DFT results

1. bond scission of adsorbed CH$_{2}$C(O)CHCO that gives CHC(O)CHCO* and H* on ruthenium (10-11): rev-vdW-DF2 d(C–H) at the transition state for the bond being cleaved 1.62 Å, magnitude of the imaginary frequency at the transition state in the rigid-slab approximation 911 cm^-1, transition-state net Bader charge of the adsorbate -1.45 e, ZPE correction to the forward barrier -0.19 eV